{"formula": "In3NpCl7", "sg": "Cm", "xc": "r2SCAN+rVV10", "sizes of spin moments (with spin-orbit coupling, Np) [μB]": 2.75, "net spin moment (with spin-orbit coupling) [μB per formula unit]": 2.88}
{"formula": "ReFr2I6", "sg": "Fm-3m", "xc": "r2SCAN+rVV10", "sizes of spin moments (with spin-orbit coupling, Re) [μB]": 2.07}
{"formula": "MnGdCsTe3", "sg": "Cmcm", "xc": "r2SCAN+rVV10", "sizes of spin moments (with spin-orbit coupling, Gd) [μB]": 7.00, "sizes of spin moments (with spin-orbit coupling, Mn) [μB]": 4.27}
{"formula": "Bi2RhCa", "sg": "P4/nmm", "xc": "r2SCAN+rVV10", "sizes of spin moments (with spin-orbit coupling, Rh) [μB]": 0.30, "net spin moment (with spin-orbit coupling) [μB per formula unit]": 0.33}
{"formula": "Ti2CaSb2O", "sg": "P4/mmm", "xc": "r2SCAN", "sizes of spin moments (with spin-orbit coupling, Ti) [μB]": 0.45}
{"formula": "Na3AcPu2S6", "sg": "C2/m", "xc": "r2SCAN", "sizes of spin moments (with spin-orbit coupling, Pu) [μB]": 4.56}
{"formula": "Fr2NaGdI6", "sg": "Fm-3m", "xc": "r2SCAN+rVV10", "sizes of spin moments (with spin-orbit coupling, Gd) [μB]": 6.97, "net spin moment (with spin-orbit coupling) [μB per formula unit]": 6.97}
{"formula": "OsRb4N3", "sg": "P-1", "xc": "r2SCAN+rVV10", "sizes of spin moments (with spin-orbit coupling, Os) [μB]": 0.22}
{"formula": "NbBaTl2Cl8", "sg": "P2/m", "xc": "r2SCAN+rVV10", "sizes of spin moments (with spin-orbit coupling, Nb) [μB]": 0.62}
{"formula": "SnZrMn2O6", "sg": "R3", "xc": "r2SCAN+U", "sizes of spin moments (with spin-orbit coupling, Mn) [μB]": 4.17}
{"formula": "KPuO3Cl", "sg": "Cmcm", "xc": "r2SCAN+U", "sizes of spin moments (with spin-orbit coupling, Pu) [μB]": 1.53, "net spin moment (with spin-orbit coupling) [μB per formula unit]": 1.84}
{"formula": "AlPtPdNi", "sg": "Pmmm", "xc": "r2SCAN", "sizes of spin moments (with spin-orbit coupling, Ni) [μB]": 0.65, "net spin moment (with spin-orbit coupling) [μB per formula unit]": 0.79}
{"formula": "Li2AgIrF8", "sg": "Cmmm", "xc": "r2SCAN", "sizes of spin moments (with spin-orbit coupling, Ag) [μB]": 0.48}
{"formula": "NiCo2Hf", "sg": "P4/mmm", "xc": "r2SCAN", "sizes of spin moments (with spin-orbit coupling, Hf) [μB]": 0.22, "sizes of spin moments (with spin-orbit coupling, Co) [μB]": 1.28, "net spin moment (with spin-orbit coupling) [μB per formula unit]": 1.83}
{"formula": "NpAmP2O8", "sg": "P-1", "xc": "r2SCAN", "sizes of spin moments (with spin-orbit coupling, Np) [μB]": 3.26, "sizes of spin moments (with spin-orbit coupling, Am) [μB]": 5.49, "net spin moment (with spin-orbit coupling) [μB per formula unit]": 9.71}
{"formula": "Sn4CoMn", "sg": "I422", "xc": "r2SCAN", "sizes of spin moments (with spin-orbit coupling, Mn) [μB]": 3.28, "sizes of spin moments (with spin-orbit coupling, Co) [μB]": 1.46}
{"formula": "NpMnCuS4", "sg": "Imma", "xc": "r2SCAN", "sizes of spin moments (with spin-orbit coupling, Mn) [μB]": 3.89, "sizes of spin moments (with spin-orbit coupling, Np) [μB]": 2.77, "net spin moment (with spin-orbit coupling) [μB per formula unit]": 6.88}
{"formula": "V2SiTe4", "sg": "P2_1/c", "xc": "r2SCAN+rVV10", "sizes of spin moments (with spin-orbit coupling, V) [μB]": 1.25}
{"formula": "GaPuO6H2", "sg": "P-1", "xc": "r2SCAN", "sizes of spin moments (with spin-orbit coupling, Pu) [μB]": 0.94}
{"formula": "AuBa2F6", "sg": "Cmce", "xc": "r2SCAN", "sizes of spin moments (with spin-orbit coupling, Au) [μB]": 0.56, "net spin moment (with spin-orbit coupling) [μB per formula unit]": 0.98}
{"formula": "Sn2PaBr8", "sg": "C2/m", "xc": "r2SCAN+rVV10", "sizes of spin moments (with spin-orbit coupling, Pa) [μB]": 0.89, "net spin moment (with spin-orbit coupling) [μB per formula unit]": 0.94}
{"formula": "Fe2Rh3Pt4", "sg": "C2/m", "xc": "r2SCAN", "sizes of spin moments (with spin-orbit coupling, Fe) [μB]": 3.43, "sizes of spin moments (with spin-orbit coupling, Pt) [μB]": 0.27}
{"formula": "Cs2TlVBr6", "sg": "Fm-3m", "xc": "r2SCAN+U+rVV10", "sizes of spin moments (with spin-orbit coupling, V) [μB]": 1.86}
{"formula": "Zr2CrPt", "sg": "P4/mmm", "xc": "r2SCAN", "sizes of spin moments (with spin-orbit coupling, Zr) [μB]": 0.25, "sizes of spin moments (with spin-orbit coupling, Cr) [μB]": 1.48, "net spin moment (with spin-orbit coupling) [μB per formula unit]": 0.73}